First-principles data

wurtzite GaN, Be(Ga), charge 0, spin 1/2, about C3v symmetry, nucleus: N with 1 Be at 1.71 Å and 3 Ga at 1.95 to 1.97 Å, 3.31 Å from the atom with the most spin, mean of 3 alike by HSE -> isotropic ¹⁴N hyperfine coupling a 1.42 MHz, axial ¹⁴N hyperfine coupling b (A∥ = a + 2b) 1.09 MHz, quadrupole coupling eQVzz/h of ¹⁴N -0.87 MHz, field-gradient asymmetry η 0.71, net spin on the atom (in its Voronoi cell) 0.018 electrons, net s spin on the atom (in its PAW sphere) 0.001 electrons